Task: estimate the harmonic transition-state theory on rev-vdW-DF2 result for the loss of one H atom from adsorbed CH3CH(CH3)CH3 to the Ru(10-11) surface, leaving CH3C(CH3)CH3* and H* (remark: this method missed its lab check on barriers).
Answer: log10 of the rate constant of the forward reaction in s⁻¹ at 200 °C 6.2, log10 of the rate constant of the forward reaction in s⁻¹ at 300 °C 7.2, log10 of the rate constant of the forward reaction in s⁻¹ at 400 °C 8.0, base-10 logarithm of the per-site reverse rate constant in s⁻¹ at 300 °C and unit coverages 6.4 and log10 of the reactive sticking coefficient at 300 °C -3.2

Q: What does harmonic transition-state theory on optB88-vdW//rev-vdW-DF2 give for SiH3OC(CH3)(CHC(CH3)(O))* → SiH2OC(CH3)(CHC(CH3)(O))* + H* on the Ru/Si-terminated (110) surface of CsCl-type RuSi (remark: the same calculation in rev-vdW-DF2 missed its lab check on barriers; a lower, chelated state may have been missed; it probably has a faster way to split)?
A: The log10 of the rate constant of the forward reaction in s⁻¹ at 200 °C is 11.1, the log10 of the rate constant of the forward reaction in s⁻¹ at 300 °C is 11.5 and the log10 of the rate constant of the forward reaction in s⁻¹ at 400 °C is 11.9.

Q: What does harmonic transition-state theory on r²SCAN+rVV10//rev-vdW-DF2 give for the loss of one O atom from adsorbed CCHCHC(C)O to the Rh(211) surface, leaving CCHCHCC* and O* (remark: the same calculation in rev-vdW-DF2 missed its lab check on barriers; the slab's lower magnetic state isn't used)?
A: The log10 of the rate constant of the forward reaction in s⁻¹ at 200 °C is -3.4, the log10 of the rate constant of the forward reaction in s⁻¹ at 300 °C is -0.5, the log10 of the rate constant of the forward reaction in s⁻¹ at 400 °C is 1.6 and the base-10 logarithm of the per-site reverse rate constant in s⁻¹ at 300 °C and unit coverages is 0.0.

Q: What does harmonic transition-state theory on r²SCAN+rVV10//rev-vdW-DF2 give for the reaction SiCl(CH3)2* → Si(CH3)2* + Cl* on W(110) (remark: the same calculation in rev-vdW-DF2 missed its lab check on barriers)?
A: The log10 of the rate constant of the forward reaction in s⁻¹ at 200 °C is 12.2, the log10 of the rate constant of the forward reaction in s⁻¹ at 300 °C is 12.2, the log10 of the rate constant of the forward reaction in s⁻¹ at 400 °C is 12.3 and the base-10 logarithm of the per-site reverse rate constant in s⁻¹ at 300 °C and unit coverages is 4.5.